First-principles data

At the DFT-PBEsol level, tetragonal PtCo4Fe5 in P4/mmm ([001] axis strained uniaxially by +1.2%) shows a magnetic moment of 2.08 μB/atom.
At the DFT-PBEsol level, monoclinic Pt5Ti3 in P2/m shows a magnetic moment of 0.00 μB/atom.
According to r2SCAN+D3(BJ), TiHf2NbO8 in C222 has a magnetic moment of 0.08 μB/atom.
At the DFT-r2SCAN level, monoclinic CuNiCo2 in P21/m ([100] axis strained uniaxially by -1.5%) shows a magnetic moment of 1.08 μB/atom.
According to DFT-PBEsol, trigonal CrMgRbF6 in P312 has a magnetic moment of 0.33 μB/atom.
According to DFT-PBEsol, orthorhombic Mn2LaSiN in Cmcm ([100] axis strained uniaxially by +1.5%) has a magnetic moment of 0.00 μB/atom.
At the HISS level, tetragonal Ni3Pt4Cr in I4/mmm shows a magnetic moment of 0.95 μB/atom.
According to DFT-PBEsol, hexagonal Bi2Mn6P in P-62m (antiferromagnetic order between adjacent (0001) planes) has a magnetic moment of 0.37 μB/atom.
According to DFT-PBEsol, FeRh4AuGa2 in P4/mmm (+3% biaxial strain in the (001) plane, other dimensions held) has a magnetic moment of 0.56 μB/atom.
At the DFT-PBEsol level, MnFe5Ni6 in Cmmm shows a magnetic moment of 1.56 μB/atom.
According to OFR2, tetragonal Ga2Co5Mn in I4/mmm (+2% equibiaxial strain in (110)) has a magnetic moment of 1.19 μB/atom.
According to DFT-r2SCAN, tetragonal AlCo3Ti2 in P4/mmm (ε_biax = -2.25% in the (001) plane, all other strains zero) has a magnetic moment of 0.35 μB/atom.
According to DFT-r2SCAN, rhombohedral Co3Sr in R-3m (in the unit cell of SrCu3) has a magnetic moment of 1.14 μB/atom.
At the DFT (LDA) level, triclinic C10H2CuF12O4 in P-1 (under 4 GPa pressure) shows a magnetic moment of 0.03 μB/atom.
According to HSEsol, tetragonal Al4NiFeRu2 in P4mm has a magnetic moment of 0.32 μB/atom.
At the DFT-r2SCAN level, rhombohedral TmCsO2 in R-3m shows a magnetic moment of 0.50 μB/atom.
At the optB88-vdW level, monoclinic Pt3CrSe8 in C2/m shows a magnetic moment of 0.23 μB/atom.
According to N12, monoclinic Pd8Pt2Mn in C2/m (FM spin arrangement) has a magnetic moment of 0.45 μB/atom.
According to DFT-PBEsol, Co4PtGe4 in I4/mmm has a magnetic moment of 0.09 μB/atom.
According to DFT (LDA), monoclinic MnO4 in P2/m (antiferromagnetic order between adjacent (010) planes) has a magnetic moment of 0.00 μB/atom.
At the DFT-PBEsol level, monoclinic Mn4Pt3Co in C2/m (remark: not the ground state) shows a magnetic moment of 1.98 μB/atom.
According to rev-vdW-DF2+SOC, MnFeS2 in P-4m2 (-1.5% biaxial strain in the (001) plane, other dimensions held) (remark: not the ground state; doubtful) has a magnetic moment of 0.32 μB/atom.
At the DFT (LDA) level, rhombohedral Ni5Zn in R32 shows a magnetic moment of 0.30 μB/atom.
According to HSE12s, tetragonal PtCo8 in I4/mmm (in the unit cell of Co8Ni) (remark: doubtful: it relaxed to a cell whose proportions differ from the given one's by over 8%) has a magnetic moment of 1.87 μB/atom.
At the HSE12s level, AlNiO3 in R3c (on the lattice of TiNiO3) shows a magnetic moment of 0.20 μB/atom.
According to r2SCAN+D3(BJ), tetragonal O in P42/mnm (under 3 GPa pressure) has a magnetic moment of 1.00 μB/atom.
At the DFT-PBEsol level, tetragonal BiNi2Mn in P4/mmm (remark: doubtful: it relaxed to a cell whose proportions differ from the given one's by over 8%) shows a magnetic moment of 0.00 μB/atom.
According to DFT-r2SCAN, rhombohedral PtCoSr3O6 in R-3c has a magnetic moment of 0.27 μB/atom.
At the DFT-HSE06 level, tetragonal RhIrFe4Si2 in P-4m2 shows a magnetic moment of 1.43 μB/atom.
According to WC, tetragonal NiPt2Lu in P4/mmm has a magnetic moment of 0.09 μB/atom.
At the DFT-PBEsol level, cubic Ni7Ta in Fm-3m (in the unit cell of CrNi7) shows a magnetic moment of 0.08 μB/atom.
At the DFT-HSE06 level, orthorhombic Ni3Co2Ru2 in Cmmm (in the unit cell of Fe2Co2Ni3) shows a magnetic moment of 1.30 μB/atom.